Computed values

[r2SCAN meta-GGA] SrMgZn2F8 (Cmmm): longest distance from Zn to its first shell of neighbours = 2.134 Å